Calculated properties

| Formula | Symmetry | Theory | Result |
|---|---|---|---|
| Y₂Sb | P4/nmm | r2SCAN+rVV10 | stiffness coefficient c11 105 GPa; stiffness coefficient c12 47.1 GPa; stiffness coefficient c13 35.4 GPa; stiffness coefficient c33 156 GPa; stiffness coefficient c44 38.4 GPa; stiffness coefficient c66 49.9 GPa |
| ZnAgPdZr | F-43m | r²SCAN | 4d orbital population per Zr atom (occupied states) 3.2; EF-referenced center of mass of the occupied Zr 4d partial DOS -2.36 eV; 4d orbital population per Pd atom (occupied states) 9.3; EF-referenced center of mass of the occupied Pd 4d partial DOS -3.39 eV; 4d orbital population per Ag atom (occupied states) 9.7; EF-referenced center of mass of the occupied Ag 4d partial DOS -5.56 eV |
| AlGa₃Y₃ | C2/m | r²SCAN | Bader volume averaged over Y sites 17.8 Å^3; Bader volume averaged over Ga sites 28.9 Å^3; Bader volume averaged over Al sites 16.4 Å^3 |
| NiNaPS₄ | I4/mcm | r2SCAN shifted to the HSE06 gap | n∞ 2.14; optical dielectric constant 4.58; refractive index at 589 nm 2.23; Δn (long-wavelength limit) 0.403; Δn(589 nm) 0.484; Abbe number 15 |
| TlCo3O6 | C2/m | HSE06 | computed Eg 2.47 eV |
| Sc2IrGa6 | Cmmm | r²SCAN | bare intraband plasma frequency ħω_p 3.92 eV; minimum unscreened plasma energy over polarizations 3.26 eV; position of the lowest plasmon resonance 15.17 eV; total solar absorptance of an opaque surface 43 %; fraction of daylight transmitted by a 10-nm-thick film 25 %; energy width ΔE of the hyperbolic window 0.00 eV |
| SnRuFeHf | F-43m | HSE06 | computed direct gap Eg^dir 0.54 eV |
| Fr5AgCl4 | I4/mmm | r2SCAN+rVV10 | mean Bader charge on francium atoms 0.83 e; mean Bader charge on silver atoms -0.68 e; mean Bader charge on chlorine atoms -0.87 e |
| CuSe₃I | R-3m | r2SCAN+rVV10 | electron effective mass m* 0.48 m_0 |
| YAgZn | P63/mmc | r²SCAN | 4d orbital population per Y atom (occupied states) 2.3; EF-referenced center of mass of the occupied Y 4d partial DOS -1.97 eV; 4d orbital population per Ag atom (occupied states) 9.8; EF-referenced center of mass of the occupied Ag 4d partial DOS -5.20 eV; 3d orbital population per Zn atom (occupied states) 10; EF-referenced center of mass of the occupied Zn 3d partial DOS -7.31 eV |
| Pd₃Mg | P6₃/mmc | r²SCAN | nearest-neighbour Mg–Pd distance 2.77 Å |
| Pd₂Ni₃La | P6/mmm | r²SCAN | CIELAB lightness L* 81; colour parameter a* 1; colour coordinate b* 2; chroma (C*ab) 2 |